Computed values

formula; case; method; remark; formation energy from the neutral site as built, charge +2 [eV]; formation energy from the neutral site as built, charge +1 [eV]; formation energy from the neutral site as built, charge -1 [eV]
regular Si atom (as a self-trapping site) near the interface of monoclinic HfO2(001) on amorphous SiO2; 0.6 Å into the amorphous SiO2 from interface 1, at a site bonded to 4 O, Fermi level at the VBM of monoclinic HfO2; HISS; "one site in one model; the carrier is trapped on other atoms nearby; not checked against measurements"; -3.27; -1.38; 6.42